crystal  space group  case  theory  result
AlN  -  2D sheet  PET-OMAD-S (machine-learned potential)  mean in-plane Young's modulus of the sheet 104.9 N/m
Co₂Mn₂N  Cmmm  -  DFT (PBE)  lattice constant a 5.720 Å; lattice constant b 6.473 Å; lattice constant c 2.807 Å; density 7.726 g/cm³; mean distance to the nearest neighbour 1.908 Å